* a-SiO$_2$/a-InGaZnO$_4$ interface with a nearby oxygen vacancy, 0.1 Å into the amorphous SiO2 from interface 2, total charge +2, reaction: H in the O vacancy + H on a nearby anion → the vacancy + H2: HSE06 (remark: one path at one site in one model; the end was held apart, and is no minimum; not checked against measurements) reaction energy (final less initial state) 2.00 eV
* •Si≡O3 defect near the SiO$_2$/Si(110) interface, 4.3 Å into the amorphous SiO2 from interface 2, total charge 0, reaction: Si• + H2 → Si-H + H: LC-ωPBE (remark: one path at one site in one model; the reactants have a lower arrangement; the products have a lower arrangement; the same calculation in HSE06 missed its lab check) reaction energy (final less initial state) 0.10 eV